Relaxed structures from a DFT study of N on O's site near the interface of amorphous Al2O3 on amorphous In3GaZn2O8

They can include metastable forms and reference structures, such as a clean host or a free molecule. Learned potentials proposed many of the starting structures, and made any amorphous part.

A periodic cell (Al104Ga20In60NO315Zn40, charge +2, net moment 1 μB), relaxed in HSE06:
540
Lattice="11 11 0 -11 11 0 0 0 26.1985" pbc="T T T"
O -3.471 9.444 0.242
O 0.331 10.078 0.203
O 0.322 21.041 0.209
O 7.535 9.473 0.292
In -2.715 3.53 0.392
O 5.409 7.156 0.364
In -2.8 14.52 0.405
In 2.563 3.724 0.645
O -5.474 7.151 0.628
In 2.577 14.765 0.666
Zn -4.088 11.196 0.798
Zn -7.414 11.317 0.777
Zn 6.948 11.262 0.821
Zn 3.604 11.371 0.77
O -1.765 5.195 1.022
O -1.796 16.176 0.972
Ga -5.304 16.314 0.969
Ga -5.264 5.276 1.082
In 3.419 7.472 1.099
O 1.293 7.721 1.121
In -1.63 9.093 1.098
O -4.985 14.211 1.084
In 3.457 18.445 1.103
O 1.304 18.693 1.129
In -1.599 20.1 1.074
O 6.002 14.23 1.183
O 3.843 5.219 1.387
In 0.105 6.002 1.419
O 3.859 16.217 1.447
In 0.077 17.001 1.393
Zn 0.068 2.4 1.622
Zn 0.04 13.413 1.594
O -1.802 2.26 1.717
O -7.735 9.649 1.748
O 3.261 9.687 1.725
O -1.83 13.268 1.712
Zn 1.326 9.76 1.944
O -7.695 13.02 1.911
O 3.285 13.056 1.928
Zn -9.669 9.69 1.954
O 1.051 3.971 2.262
O 1.024 14.982 2.262
O -1.541 7.488 2.404
O -5.151 11.124 2.423
O 5.846 11.143 2.43
O -1.524 18.479 2.373
O -2.154 10.503 2.591
O 8.863 10.508 2.576
O -10.127 11.788 2.573
O 0.855 11.82 2.588
O -4.489 16.742 2.643
Zn -2.54 5.734 2.729
In -5.621 13.129 2.73
Zn -2.547 16.73 2.687
O -4.475 5.676 2.78
In 5.344 13.136 2.786
O 3.941 7.271 3.124
O -7.096 7.259 3.164
Zn 4.117 5.158 3.385
Zn -2.124 2.709 3.546
In 4.268 9.482 3.549
Ga -0.681 11.099 3.508
Ga 10.331 11.092 3.503
Ga -8.639 12.526 3.482
Ga 2.336 12.568 3.491
Zn 4.124 16.179 3.454
O 0.589 6.5 3.584
In -6.753 9.425 3.593
O 0.24 9.45 3.609
Zn -2.124 13.696 3.557
O 0.571 17.5 3.601
O 0.247 20.438 3.632
O -3.845 12.944 3.941
O -1.557 4.495 4.016
O 7.162 12.962 3.963
O -1.578 15.502 3.989
Ga -0.794 7.721 4.105
In 7.249 10.721 4.146
O -6.253 14.5 4.125
Ga -0.794 18.732 4.087
O -4.872 8.935 4.205
O 6.137 8.953 4.16
In -3.75 10.7 4.177
O 4.722 14.501 4.199
In 0.651 4.438 4.295
Zn 2.338 7.104 4.283
O -7.502 11.312 4.306
O 3.527 11.378 4.281
In 0.637 15.445 4.303
Zn 2.306 18.094 4.305
In 6.405 6.92 4.517
O -0.955 1.479 4.627
In -4.565 6.914 4.601
O -0.983 12.463 4.651
O 2.682 5.267 4.807
O 1.762 2.575 4.879
O 1.76 13.594 4.919
O 2.654 16.263 4.865
O -2.482 18.151 4.947
O -2.457 7.133 5.003
O 2.957 8.732 5.181
O -8.073 8.679 5.251
Zn 1.179 9.489 5.347
Zn 1.177 20.488 5.395
O 8.792 10.201 5.583
In -4.725 13.865 5.593
In 6.292 13.898 5.618
O -4.168 15.993 5.623
O -4.149 4.997 5.683
O -2.214 10.167 5.654
O -0.146 8.083 5.854
O -0.192 19.114 5.877
In -2.039 4.982 6.045
O -4.675 11.492 6.007
Zn 4.292 11.543 6.045
O 6.305 11.511 6.001
In -2.067 16.002 6.014
Zn -6.693 11.477 6.063
In 3.069 3.886 6.215
O 5.183 6.994 6.222
O 0.124 4.844 6.274
O -5.844 6.933 6.283
In 3.07 14.896 6.274
O 0.073 15.879 6.266
Zn 1.123 1.592 6.514
In -1.848 12.022 6.544
In 9.124 12.062 6.484
Zn 1.142 12.603 6.54
O -6.536 13.383 6.569
O 4.493 13.419 6.642
O -2.906 13.939 6.715
O -2.905 2.952 6.762
O 1.183 10.667 6.827
In -2.164 19.426 6.765
In -2.099 8.39 6.869
O -9.816 10.657 6.883
Zn 0.373 6.57 7.054
In -7.14 8.223 7.141
In 3.886 8.304 7.07
Zn 0.341 17.595 7.053
Zn -5.183 16.489 7.234
Zn -5.128 5.477 7.314
O -0.425 1.986 7.538
O -0.407 13.028 7.53
O -1.668 6.372 7.628
O -6.68 10.237 7.627
O -1.701 17.468 7.587
O 4.268 10.372 7.666
O 2.082 2.829 7.753
O 1.828 7.76 7.771
O 7.148 8.811 7.913
O 2.118 13.807 7.855
O 1.749 18.761 7.885
O 4.149 4.705 8.017
O -3.836 8.717 8
In -4.556 10.741 8.008
In 6.405 10.807 8.012
Ga 0.931 9.447 8.148
O 4.151 15.715 8.102
Ga 0.933 20.484 8.245
O 8.32 11.59 8.414
O -2.658 11.568 8.492
O -0.775 8.952 8.63
In -7.05 13.503 8.671
In 4.027 13.541 8.725
In -3.318 13.847 8.771
O -0.833 20.222 8.816
O -4.178 4.838 8.928
O -5.111 12.701 8.881
In 7.795 13.795 8.862
O -4.203 15.872 8.857
O 5.939 12.731 8.993
In 0.35 3.017 9.114
O 4.35 8.01 9.127
In 0.376 13.847 9.219
Zn -2.393 16.667 9.196
Zn -2.351 5.606 9.271
O -6.694 7.943 9.277
O -1.539 14.929 9.646
O -1.564 3.849 9.744
Zn 2.297 7.443 9.705
In 6.47 8.114 9.724
O 1.826 9.62 9.762
In -4.389 8.148 9.917
O -9.176 9.642 9.864
In -7.032 10.068 9.862
In 3.855 10.154 9.859
Zn 2.282 18.52 9.851
In 4.755 5.229 9.964
O -7.695 12.024 9.983
In 4.818 16.3 10.01
Ga -0.745 7.984 10.248
O 5.997 10.118 10.227
O -4.92 10.155 10.204
In 9.312 11.103 10.151
O 3.224 12.172 10.244
Ga -0.911 19.114 10.336
O -0.102 1.332 10.388
O 1.772 3.761 10.405
O 0.543 6.709 10.399
In -2.007 11.289 10.423
O -0.168 12.245 10.443
O -2.552 18.252 10.383
O -2.449 7.219 10.455
O 1.755 14.686 10.616
O 0.463 17.941 10.572
Zn -9.439 11.463 10.696
O -6.468 14.302 10.682
O -3.247 13.069 10.79
O 4.647 14.38 10.766
O 7.998 12.707 10.911
Zn -5.191 12.752 10.914
O 3.186 6.296 11.011
O 5.962 6.531 11.038
Zn 6.008 12.807 10.99
Zn 0.932 10.816 11.088
O -5 6.535 11.155
O 3.124 17.214 11.174
Ga 3.07 13.615 11.413
O -0.471 9.327 11.454
O -1.175 20.549 11.542
Ga -8.064 13.882 11.607
In -2.04 14.385 11.697
In 1.209 16.377 11.748
In 1.36 5.345 11.823
In -1.732 2.948 11.929
O 3.774 9.383 11.893
O -7.274 9.521 12.018
Zn -3.014 6.47 12.233
Zn -3.287 17.675 12.198
In 4.483 7.383 12.275
In -6.53 7.479 12.31
O -8.864 12.383 12.338
Zn 5.64 10.212 12.361
O -0.333 15.076 12.43
O -0.127 3.962 12.518
N -1.986 10.975 12.544
O 5.407 12.071 12.632
O -2.97 4.596 12.716
O -5.609 12.25 12.719
O -3.17 15.791 12.708
O 6.243 8.441 12.796
O -4.804 8.552 12.751
Zn -5.439 10.363 12.768
O 2.87 4.208 12.877
O 1.623 11.165 12.908
O -1.681 12.124 13.101
O 2.91 13.805 13.228
Ga -1.085 9.268 13.262
Ga -1.058 20.019 13.329
O -0.915 1.421 13.379
O -2.258 7.799 13.492
In 2.472 9.349 13.527
O -2.303 18.674 13.571
Ga 0.905 1.494 13.663
In -8.53 9.446 13.661
O 0.635 19.344 13.69
O 0.766 5.801 13.939
O 1.002 16.571 13.943
O 3.425 7.48 13.989
O 0.591 8.61 14.007
Ga 1.732 12.591 13.988
O 3.362 18.495 13.999
O 5.632 14.641 14.119
Al -0.153 15.256 14.145
Al 0.018 4.254 14.237
Ga 5.998 12.729 14.229
Ga -5.074 13.068 14.247
Al -3.645 4.113 14.257
O -5.36 14.908 14.29
Al -3.547 15.307 14.362
Zn 3.8 4.466 14.451
O 7.742 13.373 14.493
Zn 3.834 15.05 14.462
In -3.871 8.563 14.597
In 7.129 8.642 14.646
O -9.617 10.959 14.575
O -3.284 13.533 14.59
O -4.626 10.497 14.701
O 6.466 10.641 14.714
O 0.597 13.811 14.72
O 1.03 2.931 14.81
O 9.455 9.956 14.869
Al 0.795 18.039 14.884
Al 0.683 7.149 14.986
O -1.426 10.068 15.022
O -1.567 15.585 15.116
O -1.365 4.418 15.343
In -1.934 12.089 15.313
In 9.233 12.104 15.287
O -3.723 5.536 15.4
O -3.742 16.735 15.454
O 3.029 9.402 15.585
O -7.937 9.334 15.724
Al -7.37 7.572 15.822
Al 3.629 7.636 15.832
O 1.806 11.958 15.789
O 4.036 16.619 15.82
O -0.726 18.248 15.842
O -0.839 7.234 15.932
O -5.393 7.601 15.917
O 4.048 5.813 15.978
Al -2.042 5.923 16.037
O 5.617 7.718 15.975
O -5.756 12.582 15.953
O 5.276 12.555 16.033
Al -2.058 17.071 16.03
O 1.914 6.906 16.195
O 1.931 17.795 16.18
Al -1.232 8.942 16.347
Al -9.135 10.526 16.279
Al -4.89 11.061 16.325
O 2.966 14.363 16.286
Al -1.182 19.948 16.31
O 3.049 3.583 16.355
Al -5.267 5.797 16.405
Al 1.899 10.363 16.443
Al 6.259 11.111 16.39
Al 5.753 5.883 16.454
Al 1.107 13.529 16.513
Al 1.297 2.676 16.592
O 8.13 8.375 16.633
O -2.95 8.478 16.61
Al 2.372 16.109 16.646
O -0.526 2.076 16.759
Al 2.403 5.263 16.789
O -3.233 11.415 16.849
O -0.678 13.011 16.773
O 7.94 11.392 16.869
O -8.873 12.149 16.881
O 0.317 20.731 16.929
O 0.357 9.654 17.042
Al -6.441 13.876 16.996
O 0.635 15.269 16.999
O 0.733 4.379 17.111
Al 4.537 13.805 17.067
Al -1.182 3.659 17.298
O 5.688 15.148 17.294
O -5.258 15.194 17.259
O -5.529 9.802 17.379
O 5.559 9.857 17.367
Al -1.246 14.606 17.365
Al -4.487 8.24 17.475
Al 6.554 8.282 17.509
O -2.105 16.192 17.597
O -2.11 5.221 17.655
O -7.17 7.695 17.819
O 8.068 13.921 17.776
O 3.778 7.905 17.88
O -2.941 13.901 17.865
O -4.405 6.389 17.953
O -4.406 17.424 18.021
Al -3.737 4.456 18.132
O 2.695 10.561 18.056
Al -3.738 15.468 18.138
O -8.407 10.245 18.202
Al -6.941 9.352 18.316
Al 4.142 9.542 18.338
Al -3.114 12.243 18.383
Al 7.948 12.294 18.386
O 2.524 16.248 18.396
O 2.578 5.421 18.54
O -6.776 13.036 18.485
O 1.417 13.343 18.463
O 4.133 13.004 18.58
Al -8.447 12.134 18.718
Al 0.837 20.637 18.662
O 1.468 2.609 18.784
Al 0.751 9.593 18.793
Al 2.658 17.926 18.889
Al 1.047 15.377 19.01
O -0.77 3.54 19.148
Al 1.111 4.427 19.086
Al 2.813 7.059 19.101
Al 2.578 12.118 19.066
O -0.694 14.489 19.143
O 1.306 18.999 19.121
O -4.205 8.535 19.228
O -4.547 11.601 19.19
O 6.465 11.693 19.15
O 1.391 8.07 19.312
O 6.788 8.581 19.257
O -0.852 20.129 19.257
O -0.882 9.098 19.353
O -1.672 11.857 19.364
O 9.34 11.938 19.403
Al -0.125 12.8 19.449
O 0.029 16.779 19.416
Al -0.1 1.896 19.494
O 0.045 5.808 19.488
O -10.197 11.239 19.522
O 0.849 11.182 19.592
Al -3.811 6.81 19.69
Al -3.813 17.881 19.721
O -3.524 4.762 19.882
Al -1.574 5.056 19.922
O -3.475 15.689 19.883
Al -1.585 16.07 19.907
Al -0.359 18.469 19.882
Al -0.378 7.443 19.991
Al -5.941 12.541 19.994
O -2.096 17.834 19.996
O -2.106 6.827 20.06
O -6.516 9.349 20.11
O 4.498 9.661 20.052
Al 5.102 12.55 20.071
Al -4.675 9.978 20.277
Al 6.319 10.021 20.315
Al -1.585 10.365 20.324
Al 9.459 10.384 20.253
O -7.675 11.889 20.406
O 3.387 17.764 20.482
O 3.552 6.81 20.7
O 3.32 11.951 20.656
O -5.108 6.412 20.849
O 1.842 15.239 20.788
O 1.826 4.336 20.915
O 6.026 6.341 20.945
O 7.95 10.22 21.043
O -5.093 13.812 21
O 5.909 13.891 20.992
O -3.095 10.202 21.084
O 0.439 1.917 21.247
O 0.472 12.937 21.165
Al -6.242 7.759 21.255
Al -4.782 15.581 21.306
Al 6.12 15.68 21.322
Al -10.059 11.201 21.42
O -5.479 11.352 21.384
O 5.644 11.432 21.441
O -8.947 9.82 21.531
Al -7.235 10.485 21.465
O -1.174 4.661 21.624
O 1.973 9.837 21.554
Al 3.738 10.362 21.588
Al 0.916 11.241 21.565
O -1.196 15.661 21.584
Al 2.903 16.469 21.559
O 0.101 18.457 21.598
Al 2.926 5.49 21.683
O 0.076 7.47 21.697
O 10.399 10.423 21.716
Al 4.961 7.496 21.805
O -0.653 10.483 21.788
O -4.916 8.784 21.939
O 6.147 8.837 21.963
Al 1.345 3.105 22.082
Al 1.345 14.118 22.069
O 4.34 15.62 22.18
O 4.328 4.562 22.284
Al -4.499 12.628 22.332
Al 6.516 12.765 22.324
Al 1.638 8.211 22.409
Al 1.658 19.142 22.365
Al 0.084 5.771 22.533
Al 0.04 16.781 22.479
O -7.437 8.201 22.567
O 3.595 8.513 22.6
Al 7.545 9.643 22.649
Al -3.551 9.554 22.659
O -2.845 13.285 22.697
O 8.171 13.335 22.712
O 1.819 17.25 22.711
O -3.84 4.881 22.834
O 1.875 6.374 22.798
O -3.823 15.837 22.841
Al -2.188 4.133 22.987
O -8.292 13.365 22.998
O 2.74 13.549 23.048
Al -2.169 15.136 22.98
O 0.647 4.08 23.333
O -7.071 10.871 23.285
O 3.977 11.008 23.325
O 0.531 15.037 23.288
Al -0.696 9.951 23.447
O -10.036 11.385 23.427
O 1.04 11.567 23.406
Al -0.549 21.023 23.416
O -2.127 8.862 23.46
O -4.051 11.055 23.544
Al -6.902 14.321 23.505
Al 4.143 14.494 23.537
O -2.044 19.938 23.456
O 5.093 6.765 23.574
O 7.059 11.133 23.604
O -5.459 13.325 23.687
O 5.57 13.435 23.709
O -1.266 16.905 23.714
O -1.224 5.879 23.772
O 0.711 19.779 23.844
O 0.687 8.889 23.873
Al -8.404 11.806 23.867
Al 2.667 11.985 23.892
O -6.059 6.382 24.124
Al -4.508 16.839 24.144
Al -6.911 7.861 24.202
Al 4.099 8.101 24.236
Al -4.499 5.74 24.251
Al -5.646 10.771 24.341
Al 8.518 12.501 24.267
Al -2.419 12.575 24.276
Al -1.827 7.354 24.43
Al 5.417 10.931 24.356
Al -1.8 18.41 24.387
O -1.187 11.317 24.544
O -1.652 3.373 24.61
O 9.811 11.325 24.579
O -1.685 14.368 24.608
O -5.663 9.06 24.795
O 5.361 9.22 24.836
O -3.512 18.171 24.797
O -3.509 7.087 24.862
Al 0.075 3.829 24.962
Al 0.062 14.81 24.953
O 2.761 8.055 25.328
Al 0.531 11.589 25.316
O -7.034 14.345 25.287
O 3.998 14.429 25.321
O 2.772 19.014 25.342
Al 0.5 0.584 25.372
O -8.682 11.564 25.545
O 2.339 11.627 25.546
O -4.557 15.704 25.493
O -4.432 4.581 25.584
Al 0.951 8.436 25.626
O -3.563 12.792 25.624
Al -5.352 13.54 25.562
Al 5.69 13.657 25.617
Al 0.976 19.385 25.61
O 7.458 12.811 25.671
O -0.802 7.808 25.775
Al -4.511 8.192 25.831
Al 6.512 8.272 25.799
O -5.836 11.726 25.83
O 0.412 13.296 25.838
O -0.789 18.766 25.774
O 0.464 2.312 25.856
O 5.182 11.836 25.86
O 1.009 4.93 25.973
O 1 15.911 25.955
